Computed values

With r²SCAN, we obtain for a Ga atom (bonded to 4 O; 3.12 Å from the defect) at interstitial H (charge +1; as a hydroxyl; nearest metals Zn at 2.3 Å, In at 2.6 Å, In at 2.6 Å, In at 2.6 Å and In at 3.0 Å) in amorphous oxide with a metal composition of In:Ga:Zn = 3:1:1 (remark: not checked against measurements; a learned potential made the glass; the structure isn't a minimum in HSE06; includes a lasting rearrangement of the glass; without the cell's charged background, about 0.2 eV higher per unit of positive charge; with the core hole its sign may differ) a Ga 1s BE shift (initial state only) vs. mean Ga BE of the defect-free film of 0.34 eV and an initial-state ΔBE(Ga 1s) vs. the same atom without the defect of -0.24 eV.
Calculations on a nitrogen-for-oxygen substitution in ordered Hf₀.₅Zr₀.₅O₂ [Pc] (on the O sublattice with 2 Hf and 2 Zr neighbours, average bond length 2.19 Å, total magnetization 1 μB for q = 0 and 0 μB for q = -1, in a metastable structure at q = 0) with HISS (remark: one charge is never the lowest (negative U); the host also self-traps holes; from an extrapolated curve; such barriers missed their lab check, and real ones can be far lower) yield a classical activation energy for hole capture at charge -1, from the CC diagram of 0.17 eV.
Calculations on B on Si's site next to interstitial O in 4H-SiC [P63mc] (4H polytype, charge 0, C1 but nearly Cs symmetry, local vibrational mode: the 2nd highest of 3) with HSE06 at r²SCAN's lattice yield a ν_harm of 1056 cm-1.
Calculations on Mo(CO)₆* → Mo(CO)₅* + CO* on tetragonal MoSi₂(112) (Si-terminated) with 6.1 Cl/nm² preadsorbed (surface cell area 1.65 nm²) with harmonic transition-state theory on RPBE//rev-vdW-DF2 (remark: the surface itself rearranges; the search may have missed a lower arrangement of the layer; may include a further rebuilding of the surface; may be too fast, as any rise to the separated fragments isn't counted) yield a base-10 logarithm of the reaction probability per incident gas molecule at 300 °C, if not blocked by the layer of -21.1.